Simulation summary

monoclinic (P21/c) Hf0.5Zr0.5O2 with La on 6.25% of the cation sites and compensating vacancies on 1.56% of the O sites, clamped to the polar phase's (001) plane at 0% biaxial strain, in its own lowest orientation, one quasi-random Hf15Zr15La2O63 cell; r²SCAN+rVV10; mean net Bader charge of La 2.13 e; mean net Bader charge of Hf 2.72 e; mean net Bader charge of Zr 2.68 e; mean net Bader charge of O -1.35 e
Sc-doped Pbcn HfO₂ (6.25 cat.% Sc) with compensating O vacancies on 1.56% of O sites, epitaxial constraint: polar phase (001), biaxial strain -3%, orientation of lowest energy for this phase, 1 SQS, Hf₃₀Sc₂O₆₃; r2SCAN (remark: not checked against measurements); shortest pseudocubic lattice parameter 4.879 Å; intermediate pseudo-cubic cell parameter 5.083 Å; largest of the three pseudocubic cell lengths 5.808 Å